Computed values

We ran DFT-PBEsol on the tetragonal Zr₂InAl (100) surface (I4/mmm) (film thickness 8.6 Å) and found that its density of electronic states g(E) within roughly 0.2 eV on either side of the Fermi level is 0.932 states/eV per atom.